With r²SCAN + spin-orbit coupling, we obtain for BiPdSbO6 [P-31c] (remark: The undoped crystal's own electrons and holes change the coefficient by 10 μV/K or more up to 10¹⁸ per cm³ at 900 K, and the second set's often at heavier doping and lower temperature too. Those values hang on the gap, and on giving electrons and holes the same relaxation time. r2SCAN usually makes a gap too narrow. HSE06 gives these bands a gap of 2.10 eV) a S (undoped, τ ∝ 1/DOS, 600 K) of -56 μV K⁻¹. With r²SCAN + spin-orbit coupling, we obtain for monoclinic CuSnSbSe3 [P21/m] (remark: The undoped crystal's own electrons and holes change the coefficient by 10 μV/K or more up to 10¹⁹ per cm³ at 600 K and up to 10²⁰ at 900 K, and the second set's often at heavier doping and lower temperature too. Those values, of which some even have their sign reversed, hang on the gap, and on giving electrons and holes the same relaxation time. r2SCAN usually makes a gap too narrow. HSE06 gives these bands a gap of 0.66 eV) a S (undoped, τ ∝ 1/DOS, 300 K) of 66 μV K⁻¹, a S (undoped, τ ∝ 1/DOS, 600 K) of 92 μV K⁻¹ and a S (undoped, τ ∝ 1/DOS, 900 K) of 60 μV K⁻¹.